CaSnO3 [Cmcm], +2% uniaxial strain along [100] | QSGW | computed smallest direct gap: 5.425 eV
SrSiAs₂ [I4̄2d] | AM05 (remark: doubtful: it includes the strain energy of another functional's geometry) | energy of formation: -0.66 eV/atom
CaZn7O8 [P3m1] | PBEsol | mean electron mass: 0.18 m_e
Y2RuCo3 [R-3m] | r2SCAN | energy of formation: -0.20 eV/atom
Heusler SnPd₂Ti [Fm3̄m] | PBEsol | volume: 16.2 Å³/atom
AlCuCa [I4/mmm] | AM05 (remark: doubtful: it includes the strain energy of another functional's geometry) | energy of formation: -0.17 eV/atom
SnGe₅P₆ [Cm], at a pressure of 1.5 GPa | r2SCAN+D3(BJ) | volume: 21.6 Å³/atom
Hg₅CdS₄Se₂ [P1] | HSE06+D3(BJ) | energy of formation: -0.38 eV/atom